DFT results

compound & symmetry & case & method & remark & result \\
\hline
amorphous SiO2 surface model (OH coverage = 4.1 nm⁻²) & - & band of the rock of CH3 bonded to O (4 modes per cell) at the reacting site after the step O-H* + SiPh(OMe)3 → O-SiPh(OMe)2* + MeOH, supercell cross-section 1.5 nm² & r2SCAN+rVV10 & not checked against measurements; one small patch, and a learned potential made the glass; the product may have lower forms & IR intensity per cell with the field normal to the surface 27 km/mol \\
AbC/AcB structure of antiparallel (AP) bilayer HfS2 & - & +4% equibiaxial strain, bottom-up stacking notation, uppercase anions & HSE06 on r2SCAN+rVV10 geometries & not checked against measurements & calculated energy gap 2.4 eV \\
Rh & Fm-3m, #225 & Al_Rh at the (111) CTB & PBEsol on r2SCAN geometries & not checked against measurements & ΔE_seg (site adjacent to the fault plane, nearest position, negative = segregation favored) -0.079 eV; ΔE_seg (most favorable site near the fault, negative = segregation favored) -0.072 eV \\
2×1 reconstruction of Si(100) with one OH and one H coadsorbed on each dimer and OH at the same end of every dimer in a row & - & bis(ethylcyclopentadienyl)ruthenium adsorbed on a full inhibitor layer of (dimethylamino)trimethylsilane (bound by SiMe3(NMe2) + H* → SiC3H9* + C2H7N; 3.4 per nm²), simulation cell cross-section 1.18 nm² & HSE06-D3(BJ)//r2SCAN+rVV10 & not checked against measurements; crowded by its periodic images & molecular E_ads, negative for exothermic adsorption -0.68 eV \\
low-density a-InGaZnO4 model with ρ = 5.24 g·cm⁻³ & - & O atom (bonded to 1 In, 1 Ga and 2 Zn at 1.85 to 2.16 Å), defect-free, melt-quenched sample 2 & r2SCAN with semicore states & such values missed their lab check; a learned potential made the glass; the sign means little, as η is near 1 & C_Q(¹⁷O) 2.66 MHz \\
diamond-cubic Ge & - & Bi–vacancy pair (E center), net magnetization 2 μB (q = -1), 1 μB (q = -2) & HISS & the spin is unsure; this method missed its lab check & (2-/-) CTL above the VBM 0.60 eV; (2-/-) CTL below the CBM 0.47 eV \\
gas-phase reaction Hf(NMe2)3(OMe) → Hf(NMe2)2(OMe) + NMe2 & - & - & a collision-limit estimate on r2SCAN-D4//PBE0-D3(BJ) & not checked against measurements & upper limit of log10 k∞ (k∞ in s⁻¹) at 200 °C -19.5; upper limit of log10 k∞ (k∞ in s⁻¹) at 300 °C -12.6; upper limit of log10 k∞ (k∞ in s⁻¹) at 400 °C -7.7 \\
bare Cu(111) & - & C atom (in CH3Zn; bonded to 3 H and Zn) of reacted ZnMe2 (split into CH3Zn (on Cu) and CH3 (on Cu)), coverage 1.14 per nm² & r2SCAN on r2SCAN+rVV10 geometries & other products may be lower; the hole is probably overscreened in this small cell & Bader charge of C with the core hole (hole charge included) -1.17 e; number of electrons gained by the adsorbate on core-hole formation from Bader analysis, which overestimates the charge transfer 0.69 \\
RuHfSi & Ima2, #46 & geometry optimized at the r²SCAN level, axis convention c < a < b & DFT (PBEsol) & - & ρ₀λ product along a (constant mean free path approximation) 13.5 ×10⁻¹⁶ Ω m²; b-axis ρ₀λ figure of merit in the constant-mean-free-path approximation 71.0 ×10⁻¹⁶ Ω m²; ρ₀λ product along c (constant mean free path approximation) 61.5 ×10⁻¹⁶ Ω m²; resistivity-mean free path product ρλ in the constant-λ approximation (from the orientationally averaged conductivity) 28.7 ×10⁻¹⁶ Ω m² \\
SrTiO3 (perovskite, 8 f.u. cell, 7 Ba in place of Sr) & - & 1 SQS cell, unstressed, sp. gr. R3m, a_pc ≤ b_pc ≤ c_pc, monodomain, 0 K, const. strain & DFT (PBEsol) & the same calculation in r2SCAN+rVV10 missed its lab check; the cell is polar, so this may be a frozen ferroelectric's response; omits the quantum motion that keeps real SrTiO3 non-polar & lowest principal static dielectric constant 39.4; middle eigenvalue of the static dielectric tensor 78.1; static relative permittivity ε_r (maximum principal value) 78.1 \\
monoclinic HfO2 & P21/c & vacancy of O, charge -2, spin 1, on the O site with 4 Hf at a mean 2.20 Å, about C1 symmetry, nucleus: O with 3 Hf at 2.02 to 2.12 Å, 3.81 Å from the atom with the most spin & DD-PBE0 on HSE06 geometries & the ground state is unsure & isotropic hyperfine parameter a for ¹⁷O -4.05 MHz; uniaxial hyperfine constant b of the oxygen-17 nucleus (A∥ = a + 2b) -1.19 MHz; ¹⁷O C_Q 0.93 MHz; N↑ − N↓ in the atom's Voronoi cell 0.046 electrons \\
surface reaction CHCHCH(O)CHCCC(ads) + O(ads) → CCHCH(O)CHCCC(ads) + OH(ads) on Ru(10-11) & - & - & rev-vdW-DF2 & a much lower path may exist & length of the breaking C-H bond in the transition state 1.30 angstrom; d_TS(H-O), forming bond 1.30 angstrom; transition-state imaginary-mode wavenumber with immobile slab atoms, sign dropped 1311 cm⁻¹; net adsorbate charge at the transition state from Bader analysis -2.36 e; zero-point energy correction to the forward activation energy -0.09 eV \\